{"compound": "TiNi7", "space_group": "P-6m2", "system": "neutral titanium-on-nickel antisite (site 1 of 3), Ni-rich case, periodic cell with 24 atoms", "method": "GAM", "remark": "doubtful: it includes the strain energy of another functional's geometry", "formation energy [eV]": -0.69}
{"compound": "Ni4Ag3In3", "space_group": "P-3m1", "system": "neutral indium-on-silver antisite (11-fold site), 30-atom simulation cell, with respect to the elemental phases", "method": "MACE-MPA-0 (machine-learned potential)", "formation energy [eV]": -0.71}
{"compound": "Rb2CoI4", "space_group": "P2_1/m", "system": "neutral iodine vacancy (site 1 of 3), 28-atom simulation cell, with respect to the elemental phases", "method": "DFT-r2SCAN", "formation energy [eV]": 2.38}
{"compound": "Zr2PtGe2", "space_group": "P4/mbm", "system": "neutral platinum-on-germanium antisite, 30-atom simulation cell, with respect to the elemental phases", "method": "DFT-PBEsol", "formation energy [eV]": -0.28}
{"compound": "TiSiC2", "space_group": "P-4m2", "system": "neutral titanium-on-silicon antisite, 32-atom simulation cell, with respect to the elemental phases", "method": "DFT-r2SCAN", "formation energy [eV]": 0.18}
{"compound": "Ga2Al4P3As3", "space_group": "Pm", "system": "neutral Al vacancy (site 1 of 4), 24-atom cell, from the pure elements", "method": "DFT-PBEsol", "remark": "doubtful", "formation energy [eV]": 4.20}
{"compound": "Ba3Hf2MnO9", "space_group": "P-3m1", "system": "neutral lithium at an interstitial site, 30-atom simulation cell, with respect to the elemental phases", "method": "BLYP", "remark": "doubtful: it includes the strain energy of another functional's geometry", "formation energy [eV]": 1.17}
{"compound": "Y8AuGe5", "space_group": "I-4", "system": "neutral gold-on-germanium antisite (site 1 of 2), 28-atom simulation cell, with respect to the elemental phases", "method": "MACE-MPA-0 (machine-learned potential)", "formation energy [eV]": 0.71}
{"compound": "Ag5Pb2O6", "space_group": "P-31m", "system": "neutral boron at an interstitial site, 26-atom simulation cell, with respect to the elemental phases", "method": "MACE-MPA-0 (machine-learned potential)", "formation energy [eV]": -3.27}
{"compound": "Fe4PdNi7", "space_group": "P-1", "system": "neutral Ni-on-Fe antisite (next to 3 Fe, 8 Ni and 1 Pd), 24-atom cell, from the pure elements", "method": "DFT-r2SCAN", "formation energy [eV]": -0.05}
{"compound": "Au2Cu2SnSb", "space_group": "I4mm", "system": "neutral tin-on-antimony antisite, 30-atom simulation cell, with respect to the elemental phases", "method": "DFT (LDA)", "remark": "doubtful: it includes the strain energy of another functional's geometry", "formation energy [eV]": -0.27}
{"compound": "Hf2RhAu3", "space_group": "P4mm", "system": "neutral Rh-on-Au antisite (next to 5 Au and 5 Hf), 24-atom cell, from the pure elements", "method": "DFT (LDA)", "remark": "doubtful", "formation energy [eV]": -0.45}
{"compound": "YScInN3", "space_group": "Imm2", "system": "neutral indium vacancy, 30-atom simulation cell, with respect to the elemental phases", "method": "MACE-MPA-0 (machine-learned potential)", "formation energy [eV]": 2.86}
{"compound": "Pt4S5Te3", "space_group": "Pm", "system": "neutral S interstitial, 24-atom cell, from the pure elements", "method": "DFT-r2SCAN", "remark": "doubtful: it includes the strain energy of another functional's geometry", "formation energy [eV]": 1.33}
{"compound": "Ga2AlAsSb2", "space_group": "Pm", "system": "neutral gallium vacancy (site 4 of 4), 24-atom simulation cell, with respect to the elemental phases", "method": "AM05", "remark": "doubtful: it includes the strain energy of another functional's geometry", "formation energy [eV]": 2.25}
{"compound": "Ta5V5Si6", "space_group": "Amm2", "system": "neutral tantalum vacancy (next to 5 Si, 6 Ta and 4 V), 32-atom simulation cell, with respect to the elemental phases", "method": "DFT-PBEsol", "formation energy [eV]": 2.91}
{"compound": "MgRuIrGe", "space_group": "F-43m", "system": "neutral ruthenium-on-iridium antisite, 32-atom simulation cell, with respect to the elemental phases", "method": "optB88-vdW", "remark": "doubtful: it includes the strain energy of another functional's geometry", "formation energy [eV]": 0.65}
{"compound": "Sr7In3O2", "space_group": "P2/m", "system": "neutral indium vacancy (next to 12 Sr), 24-atom simulation cell, with respect to the elemental phases", "method": "DFT-r2SCAN", "formation energy [eV]": 2.74}
{"compound": "Al2CO", "space_group": "I-42d", "system": "neutral H interstitial, 32-atom cell, from the pure elements", "method": "DFT-PBEsol", "formation energy [eV]": 1.55}
{"compound": "TiAgAl2", "space_group": "I-4m2", "system": "neutral silver-on-aluminum antisite (site 1 of 2), 36-atom simulation cell, with respect to the elemental phases", "method": "DFT-HSE06", "remark": "doubtful: it includes the strain energy of another functional's geometry", "formation energy [eV]": 1.11}
{"compound": "Mg3La4Co2", "space_group": "P2/m", "system": "neutral magnesium vacancy (10-fold site), 36-atom simulation cell, with respect to the elemental phases", "method": "DFT-r2SCAN", "formation energy [eV]": 1.17}
{"compound": "Mg3VO4", "space_group": "P2/c", "system": "neutral oxygen vacancy (next to 4 Mg and 2 V), 32-atom simulation cell, with respect to the elemental phases", "method": "DFT-PBEsol", "formation energy [eV]": 5.83}
{"compound": "Ba3Ti2SnO9", "space_group": "P-3m1", "system": "neutral O vacancy (next to 2 Ti), 30-atom cell, from the pure elements", "method": "DFT-r2SCAN", "formation energy [eV]": 6.20}
{"compound": "LiLuPdGe", "space_group": "F-43m", "system": "neutral lithium-on-germanium antisite, 32-atom simulation cell, with respect to the elemental phases", "method": "DFT-PBEsol", "formation energy [eV]": 2.32}
{"compound": "Pd5Al2", "space_group": "P-1", "system": "neutral palladium-on-aluminum antisite, Al-rich case, periodic cell with 28 atoms", "method": "DFT (LDA)", "remark": "doubtful: it includes the strain energy of another functional's geometry", "formation energy [eV]": 2.98}
{"compound": "Ni5Ge3", "space_group": "P6_3/mcm", "system": "neutral nickel vacancy (5-fold site), Ni-rich case, periodic cell with 32 atoms", "method": "AM05", "remark": "doubtful: it includes the strain energy of another functional's geometry", "formation energy [eV]": 0.54}
{"compound": "CaPt3P", "space_group": "C2/m", "system": "neutral Pt vacancy (9-fold site), 30-atom cell, from the pure elements", "method": "DFT-r2SCAN", "formation energy [eV]": 0.90}
{"compound": "La2PbI2", "space_group": "R-3m", "system": "neutral iodine-on-lead antisite, 35-atom simulation cell, with respect to the elemental phases", "method": "r2SCAN+D3(BJ)", "formation energy [eV]": -1.01}
{"compound": "SrPb2SnTe4", "space_group": "P4/mmm", "system": "neutral hydrogen at an interstitial site, 32-atom simulation cell, with respect to the elemental phases", "method": "DFT (LDA)", "remark": "doubtful: it includes the strain energy of another functional's geometry", "formation energy [eV]": 0.74}
{"compound": "NbNi2Sn", "space_group": "Fm-3m", "system": "neutral tin-on-niobium antisite, 32-atom simulation cell, with respect to the elemental phases", "method": "AM05", "remark": "doubtful: it includes the strain energy of another functional's geometry", "formation energy [eV]": 0.72}
{"compound": "Mo2GaB", "space_group": "P6_3/mmc", "system": "neutral boron-on-gallium antisite, 32-atom simulation cell, with respect to the elemental phases", "method": "mBEEF", "remark": "doubtful: it includes the strain energy of another functional's geometry", "formation energy [eV]": 2.08}
{"compound": "cubic indium arsenide", "space_group": "F-43m", "system": "neutral indium vacancy, As-rich case, periodic cell with 32 atoms", "method": "DFT (LDA)", "remark": "doubtful: it includes the strain energy of another functional's geometry", "formation energy [eV]": 2.90}